Compound; Symmetry; Case; Functional; Result; lab value
lanthanum(III) tungstate (La2W3O12); C2/c, No. 15; -; r²SCAN; "shear modulus 30 GPa; Young modulus 78 GPa"; -
Co2Fe3Ir3; P4mm, No. 99; -; r²SCAN+DMFT at 600 K with a fixed double counting; "resistivity change with the assumed scattering rate scaled by 0.1 14 %; thermoelectric power factor S²σ of the paramagnetic phase at 600 K from DMFT 0.0 μW/(cm K²); electronic contribution to the thermal conductivity at 600 K (DMFT) 23.7 W m-1 K-1"; -
3R-molybdenum(IV) sulfide; R3m, No. 160; -; r²SCAN+rVV10; ΔHf -0.99 eV per atom; MoS2 (hexagonal, P63/mmc): formation enthalpy -275.7 kJ/mol (298 K)
Ba2MoO5; P2_12_12_1, No. 19; -; r²SCAN+U; ΔHf -2.77 eV per atom; -
AlLa4O12Sc3; P2_1/c, No. 14; -; HSE06; theoretical band gap with SOC 5.89 eV; -
K5Na2Sr2Te3; P-3m1, No. 164; -; r²SCAN+rVV10; bulk elastic modulus 7 GPa; -
B4CoTi; Pbam, No. 55; -; r²SCAN; ΔHf -0.53 eV per atom; -
BaCu4Pr3; P3m1, No. 156; -; r²SCAN+rVV10; ΔHf -0.06 eV per atom; -
ordered Mg0.5Cd0.5S; P-4m2, No. 115; -; r²SCAN; bulk elastic modulus 60 GPa; -
B2Mg6N; P-6m2, No. 187; spin-orbit: if heavy; r²SCAN with the coupling to phonons; electronic heat capacity coefficient calculated with r2SCAN, after any correction for spin-orbit interaction 9.34 mJ/(mol K²); -
Au2Na4O; P4/nmm, No. 129; (101) face; r²SCAN; surface energy γ 0.37 J/m^2; -
IrPtW; Imm2, No. 44; -; r²SCAN; ΔHf -0.29 eV per atom; -